DFT results

Within transition-state theory on rev-vdW-DF2//r2SCAN+rVV10, the reaction [CHO2]* + MoCl5 → Cl* + [CHO2]MoCl4 at a full inhibitor layer of HCOOH (bound by HCOOH + NH2* → CHO2* + NH3; 4.3 per nm²) on non-crystalline Si3N4 with 4.3 surface NH2 and 4.3 surface NH per square nanometer (supercell area 1.16 nm², p_gas = 10 Pa) (remark: not checked against measurements; its edge-sharing tetrahedra may be unusually reactive; one patch of a glass that a learned potential made; the slab has a lower form; with estimated vibrations) is found to have a decadic logarithm of the rate coefficient in s⁻¹ for reaction out of the adsorbed state at 400 °C of -3.2.
The reaction GaMe3 → GaMe2* + Me* (GaMe3 = trimethylgallium) at a full inhibitor layer of butanethiol (bound by BuSH → C4H9S* + ½ H2; 5.9 per nm²) on clean Mo(110) (supercell area 1.54 nm², p_gas = 10 Pa) was studied in transition-state theory on rev-vdW-DF2//r2SCAN+rVV10 (remark: not checked against measurements; a higher saddle may lie on the way; from a constrained structure, not a true saddle; the inhibitors move aside, over an unknown barrier; the top may be a constrained point on the way into the layer; with estimated vibrations), where its decadic logarithm of the rate coefficient in s⁻¹ for reaction out of the adsorbed state at 250 °C equals -12.4.
The reaction HfCl4 → HfCl3* + Cl* at a full inhibitor layer of 3-hexyne (bound by hexyne + H* → C6H11*; 2.5 per nm²) on amorphous HfO2 film surface with an areal OH density of 6.7/nm² (supercell area 1.19 nm², p_gas = 10 Pa) was studied in transition-state theory on ωB97M-V//r2SCAN+rVV10 (remark: not checked against measurements; a lower path may exist; from a constrained structure, not a true saddle; includes a rearrangement of the surface; one patch of a glass that a learned potential made; the top may be a constrained point on the way into the layer; with estimated vibrations), where its decadic logarithm of the rate coefficient in s⁻¹ for reaction out of the adsorbed state at 250 °C equals -6.3.
The reaction [C6H6N]* + Ru(cymene)(chd) → [C6H6N]Ru(cymene)* + chd (Ru(cymene)(chd) = (1,3-cyclohexadiene)(p-cymene)ruthenium) at a full inhibitor layer of aniline (bound by aniline → C6H6N* + ½ H2; 1.9 per nm²) on bare Ru(0001) (1.57 nm² cell, gas at 10 Pa) was studied in transition-state theory on optB88-vdW//r2SCAN+rVV10 (remark: not checked against measurements; from a constrained structure, not a true saddle; with estimated vibrations), where its decadic logarithm of the rate coefficient in s⁻¹ for reaction out of the adsorbed state at 250 °C equals -7.4.
The reaction O-H* + RuCpEt(CO)2 → O-Ru(C5H5)(CO)2* + C2H6 (RuCpEt(CO)2 = dicarbonyl(cyclopentadienyl)(ethyl)ruthenium) at a full inhibitor layer of bis(dimethylamino)dimethylsilane (bound by SiMe2(NMe2)2 + H* → SiC4H12N* + C2H7N; 0.7 per nm²) on methylated amorphous SiO2 with 2.8 Si-CH3/nm² and 1.4 OH/nm² (model of SiOCH) (supercell area 1.45 nm², p_gas = 10 Pa) was studied in transition-state theory on rev-vdW-DF2//r2SCAN+rVV10 (remark: not checked against measurements; an unconfirmed saddle; one patch of a glass that a learned potential made; the slab may have a lower form; with estimated vibrations), where its decadic logarithm of the rate coefficient in s⁻¹ for reaction out of the adsorbed state at 250 °C equals -7.9.
The reaction [C5H7O2]* + Mo(NMe2)4 → NMe2* + [C5H7O2]Mo(NMe2)3* (Mo(NMe2)4 = tetrakis(dimethylamido)molybdenum) at a full inhibitor layer of acetylacetone (enol) (bound by Hacac + OH* → C5H7O2* + H2O; 3.6 per nm²) on amorphous Al2O3 with 7.2 OH per nm² (1.11 nm² cell, gas at 10 Pa) was studied in transition-state theory on rev-vdW-DF2//r2SCAN+rVV10 (remark: not checked against measurements; a higher saddle may lie on the way; from a constrained structure, not a true saddle; one patch of a glass that a learned potential made; the slab has a lower form; with estimated vibrations), where its decadic logarithm of the rate coefficient in s⁻¹ for reaction out of the adsorbed state at 250 °C equals -11.5.
Within transition-state theory on optB88-vdW//r2SCAN+rVV10, the reaction Hf(MeCp)2Me(OMe) → Hf(MeCp)2(OMe)* + Me* (Hf(MeCp)2Me(OMe) = methoxo(methyl)bis(methylcyclopentadienyl)hafnium) at a full inhibitor layer of pyridine (bound by pyridine → C5H4N* + ½ H2; 4.7 per nm²), less one molecule per cell, on clean W(110) (supercell area 1.48 nm², p_gas = 10 Pa) (remark: not checked against measurements; with estimated vibrations) is found to have a decadic logarithm of the rate coefficient in s⁻¹ for reaction out of the adsorbed state at 250 °C of -10.1.
Within transition-state theory on optB88-vdW//r2SCAN+rVV10, the reaction Ru(tmm)(CO)3 → Ru(tmm)(CO)2* + CO* (Ru(tmm)(CO)3 = tricarbonyl(trimethylenemethane)ruthenium) at a full inhibitor layer of CF3COOH (bound by CF3COOH → C2O2F3* + ½ H2; 6.1 per nm²), less one molecule per cell, on bare Cu(111) (1.48 nm² cell, gas at 10 Pa) (remark: not checked against measurements; a surface atom is drawn up, over an unknown barrier; an unconfirmed saddle; the inhibitors move aside, over an unknown barrier; with estimated vibrations) is found to have a decadic logarithm of the rate coefficient in s⁻¹ for reaction out of the adsorbed state at 250 °C of -4.9.
Within transition-state theory on rev-vdW-DF2//r2SCAN+rVV10, the reaction [C4H9N]H* + Ru(EtCp)2 → [C4H9N]Ru(EtCp)* + EtCpH (Ru(EtCp)2 = bis(ethylcyclopentadienyl)ruthenium) at a full inhibitor layer of butylamine (bound by BuNH2 → C4H10N* + ½ H2; 5.6 per nm²) on bare TiN(100) (1.78 nm² cell, gas at 10 Pa) (remark: not checked against measurements; a structure isn't fully relaxed; from a constrained structure, not a true saddle; its electronic state is in doubt; with estimated vibrations) is found to have a decadic logarithm of the rate coefficient in s⁻¹ for reaction out of the adsorbed state at 250 °C of -57.6.